First-principles data

DyScRu4Si2C2 (No. 38), pair: Dy Sc
functional: PET-OMat, in a cluster expansion on structures that the potential relaxed and DFT didn't
cluster-expansion ordering energy based on a machine-learned interatomic potential: 1 meV/atom